Computed values

crystal & symmetry & system & functional & result \\
\hline
Ti3MoGa2 & Cmmm & - & PBEsol & near-Fermi-level density of states (DOS, window half-width ≈ 0.2 eV) 0.429 states/eV per atom; polycrystalline shear modulus in the Voigt-Reuss-Hill approximation 69.57 GPa; Young's modulus E in the Hill approximation 180.9 GPa; ν (Hill average) 0.300; v$_L$ (polycrystal) 5.949 km/s; polycrystalline shear wave velocity 3.179 km/s \\
AlB2-type yttrium disilicide & - & +1% uniaxial strain along [0001] & HSE06 & near-Fermi-level density of states (DOS, window half-width ≈ 0.2 eV) 0.553 states/eV per atom; mean carrier speed at the Fermi energy 7.518 10⁵ m/s; E$_{strain}$ 0.671 meV/atom; uniaxial stress σ (positive in tension) 0.995 GPa \\